First-principles data

* (100) tetragonal AuSrZn3 surface (#107), thickness t = 4.3 Å: r2SCAN+SOC (remark: doubtful) N(E) within ~0.2 eV of EF 0.389 states/eV per atom
* (11-20) rhombohedral CSi8Sn surface (#160), thickness t = 7.5 Å: HISS E_vac − E_VBM 5.40 eV